First-principles data

Ta-Nb-Pt compound Ta2Nb2Pt (Cm), uniaxially strained by +2.4% along [010] by optB86b-vdW => calculated band gap 0.00 eV
Hf-Pt-Pd compound Hf2PtPd (Cmmm) by PBEsol+DMFT => calculated band gap 0.00 eV
half-Heusler TaRhSn by GLLB-SC => calculated band gap 1.64 eV
Fe-Be compound FeBe3 (P4/mmm), uniaxially strained by -1.6% along [110] by rev-vdW-DF2 (remark: not the ground state) => calculated band gap 0.00 eV
CsRbH4N2 (Pm), -3% biaxial strain in the (001) plane by DD-r²SCANH => calculated band gap 5.20 eV
anatase TiO2 (I41/amd) by HSE06 => calculated band gap 3.64 eV [expt.: band gap 3.18 eV (anatase)]
hafnium vanadium iodide HfVI6 (C2/m), (0001)-plane biaxial strain: -0.75% by HSE06+D3(BJ) => calculated band gap 2.42 eV
NbNi2Si3 (P-4m2), on the lattice of VNi2Si3 by HSE06 => calculated band gap 0.00 eV